Simulation summary

DFT-PBEsol gives the (100) facet of K₂MgCl₄ (space group I4/mmm) (7.4 Å thick film) a surface energy γ of 0.2 J m-2. DFT-PBEsol gives the (112̄0) facet of CoNiSi₄ (space group R3̄m) (5.7 Å thick film) a surface energy γ of 1.9 J m-2. revPBE predicts that Sb at the Ta position in a sheet of tantalum diselenide (Sb doping level: 25%) (remark: doubtful) has a work function Φ of 5.5 eV. HSE06+D3(BJ) predicts that Na₃BiO₄ (space group P2/c) has a calculated HOMO-LUMO energy gap ΔEHL of 2.544 eV. DFT-PBEsol gives Ga₂ScInO₆ (space group P1) a V/N of 12 A^3/atom. DFT-PBEsol gives the (0001) facet of Pb₃Sn (space group P6₃/mmc) (14.1 Å thick film) an average DOS within approximately ±0.2 eV of the Fermi level of 0.727 states/eV per atom. DFT (LDA) predicts that a (110) film of PtNiSi₂ (approximately 9 Å thick) has an average DOS within approximately ±0.2 eV of the Fermi level of 0.213 states/eV per atom. DFT-PBEsol predicts that Cu at the Ag position in LiPd₄AgAl₂ (space group R3̄m) (1 in every 4 substituted) (remark: doubtful) has an average DOS within approximately ±0.4 eV of the Fermi level of 0.382 states/eV per atom. DFT-r2SCAN gives RuNiGe₂ (space group P2₁) a V/N of 13 A^3/atom. DFT-PBE gives a neutral missing Te atom in WSTe (space group P6̄m2) (24-atom cell, chemical potentials of the pure elements) (remark: doubtful: it includes the strain energy of another functional's geometry) a defect formation enthalpy ΔHf of 1.0 eV. DFT-PBEsol gives the (11-20) surface of wurtzite GaAs (space group P63mc) (6.0 Å film) an ionization potential of 5.3 eV. When GaAs (F-43m) is measured, the ionisation energy is 5.47 eV (vacuum-cleaved surface). DFT-PBE gives the (110) facet of FeCoNi₂ (space group Pmmm) (8.0 Å thick film) (remark: doubtful: it includes the strain energy of another functional's geometry) a surface energy γ of 1.8 J m-2.